We ran PBEsol on Zn2Ti3O8 (zinc titanium oxide) (C2/m, No. 12) and found that its calculated largest gap near EF is 2.322 eV and its calculated occupied-unoccupied gap is 2.322 eV.
When a neutral S vacancy defect in B2 Mg1 S4 (I4/m, No. 87) (56-atom simulation cell) is calculated with Hartree-Fock, the calculated largest gap near EF is 9.117 eV and the calculated occupied-unoccupied gap is 9.117 eV.